Formula	Space group	System	Functional	Calculated Eg [eV]
TaPd2(001) surface	I4/mmm	8.4 Å film	r²SCAN+SOC	0.0
ordered W0.25Mo0.75SeTe	Cm	two-dimensional crystal, 3 layers	HSE06+D3	0.6
La5PAs4	Immm	(100) surface, 4.3 Å film	DFT-PBEsol	0.9
CuCl4	C2/m	-	HSE06+D3(BJ)	2.5